Calculated properties

When Ga3 Li1 Na2 S3 Se3 (space group P31c) is calculated with PBE+D3 (remark: doubtful: it includes the strain energy of another functional's geometry), the energy per atom referenced to the P31m-ordered phase with 67% unlike pairs is -1.102 meV per atom.